With r2SCAN meta-GGA, we obtain for PbSbSe2I [#12] a formation energy of -0.53 eV per atom. With SevenNet-0 (machine-learned potential), we obtain for Al5Sr4Si [#38] a formation energy of -0.27 eV per atom. Calculations on SnVTiTaS8 [#10] with rev-vdW-DF2 yield a formation energy of -0.98 eV per atom. With vdW-DF-cx, we obtain for Hf3ZrSe3Te5 [P3m1] (remark: doubtful: it includes the strain energy of another functional's geometry) a formation energy of -1.05 eV per atom. With DFT (PBEsol), we obtain for CaAg2Ge [#225] a formation energy of -0.23 eV per atom. With PET-OMat-S (machine-learned potential), we obtain for Mn2CSb [#194] a formation energy of 0.06 eV per atom. With rev-vdW-DF2, we obtain for Sn3Sb6Te11Se [#8] a formation energy of -0.18 eV per atom. Calculations on Co8Mn [#139] with SevenNet-l3i5 (machine-learned potential) yield a formation energy of 0.03 eV per atom.